Calculated properties

Task: estimate the rigid-ion Morse (force field) result for a (100)-oriented surface of rutile SnO2 (P42/mnm, No. 136) (7.3 Å thick film).
Answer: surface energy per unit area 2.19 J/m2